Simulation summary

Formula & Case & Method & Remark & Result \\
\hline
product complex of the gas-phase reaction Hf(N(CH3)2)3Cp + C6H5OH → Hf(OC6H5)(N(CH3)2)2Cp + HN(CH3)2 & singlet; second reactant: a molecular model of a phenolic hydroxyl; surface modeled: an oxidised carbon mask, or a resist & ωB97X-D3(BJ) & - & scissile Hf–N bond distance 2.51 Å; MBO(Hf–N) for the bond broken during the reaction 0.29; scissile H–O bond distance 2.56 Å; MBO(H–O) for the bond broken during the reaction 0.00; r_Hf–O (bond formed during the reaction) 2.04 Å; MBO of the Hf–O bond that forms in the reaction 0.78 \\
a-SiO2 (4.1 OH/nm²) & band of the rock of CH3 bonded to C (mixed with the C-C stretch of CH3 bonded to C; rock of CH3 bonded to N; the lower in wavenumber of 2 such; 2 modes per cell) at the reacting site after the step O-H* + O-Hf(NEtMe)3* → (O)2Hf(NEtMe)2* + HNEtMe (earlier: Hf(NEtMe)4 binds at O-H and loses NEtMe as HNEtMe), 1.5 nm² cell & r²SCAN+rVV10 & such values missed their lab check in r2SCAN+rVV10; one small patch, and a learned potential made the glass; the product may have lower forms & min. harmonic freq. in the band 899 cm⁻¹; harmonic frequency ω of the band's highest-frequency mode 905 cm⁻¹; harmonic frequency ω seen with the IR field perpendicular to the surface plane 904 cm⁻¹; IR frequency in the harmonic approximation, with the E-field along the surface 899 cm⁻¹ \\
Ce-doped t-HfO2 (P42/nmc, 6.25% Ce on cation sites) & clamped to the polar phase's (001) plane at -3% biaxial strain, in its own lowest orientation, one quasi-random Hf30Ce2O64 cell & DFT-LDA & the same calculation in r2SCAN+rVV10 missed its lab check; functionals disagree widely & one third of the trace of the static dielectric tensor at fixed strain 40.7; static ε_r normal to the film (constant strain, C_4 axis along the film normal) 19.0; smallest principal component of the clamped static dielectric tensor 19.0; intermediate principal static dielectric constant (strain-clamped) 44.6; largest principal low-frequency dielectric constant, clamped (fixed strain) 58.4 \\
ZnO (P63mc) with Hf on 1.39% of the Zn sites (5.9×10²⁰ cm⁻³) & periodic array of neutral dopants, at the undoped r2SCAN lattice, no spin-orbit coupling & LAK on r²SCAN geometries & the same calculation in HSE06 missed its lab check & Fermi energy referenced to the VBM 2.619 eV; increase in the optical absorption threshold energy 1.294 eV; electron optical effective mass 0.472 mₑ; unscreened Drude plasma energy 1.85 eV \\
anatase TiO2 supercell of 8 formula units with 2 Ti replaced by Pb and 2 O vacancies & lowest arrangement found, stress-free, space group P-1, the ideal anatase cell's axes a ≤ b & DFT (PBEsol) & not checked against measurements; the anatase cell is probably only metastable & lattice parameter along the a axis 3.694 Å; b-axis length 3.980 Å; length of lattice vector c 10.893 Å; formula-unit volume 39.69 Å^3; max(abs(α − 90°), abs(β − 90°), abs(γ − 90°)) 6.1 deg \\
reaction RuO(PhEt)* → Ru(PhEt)* + O* on Ru(10-15) & PhEt: ethylbenzene & RPBE//rev-vdW-DF2 & the barrier may be too low, as DFT didn't follow the whole path & E_a from the adsorbed reactant 0.31 eV \\
H-terminated Si(100)-(2×1) (one H per dimer atom) & etch step (*Si)2(*SiH)CF + HF(g) → (*Si)(*SiH)CHF + *SiF (HF breaking the C-Si back bond; C in place of the reacting Si atom), 1.18 nm² cell & r²SCAN+rVV10 & its k-points omit Γ, so the gap may be too wide & calculated E_gap (thin slab, incl. surface states, before reaction) 1.62 eV; calculated thin-slab band gap including surface states at the transition state 1.65 eV; calculated electronic gap of the thin slab model with surface-bound products, counting surface states 1.82 eV \\
unsupported 4-cation-layer ZrO2 (010) slab cleaved from the centrosymmetric orthorhombic Pbcn phase & indexed on a 5.0 × 5.6 × 5.2 Å cell, bare & r²SCAN+rVV10 & not checked against measurements; the Pbcn crystal isn't quite a minimum; it may have no barrier to the lower form; only metastable & mean metal–ligand bond distance ⟨d⟩ in metal layer 1 numbered from the surface and averaged over the two faces 2.048 Å; mean metal–ligand bond distance ⟨d⟩ in metal layer 2 numbered from the surface and averaged over the two faces 2.094 Å \\